Computed values

When a Zn atom (bonded to 4 O; 3.71 Å from the defect) at an O vacancy holding two H (charge +2; as one H on metal and a hydroxyl; the missing O was bonded to 1 In, 1 Ga and 1 Zn; nearest metals In at 2.0 Å, Ga at 2.0 Å, Zn at 2.5 Å, Zn at 2.9 Å and Ga at 2.9 Å) in InGaZnO4 quenched into the amorphous state at 3 K ps⁻¹ is calculated with HSE06 on r²SCAN geometries (remark: such values missed their lab check; a learned potential made the glass), the ⁶⁷Zn C_Q is -14.1 MHz.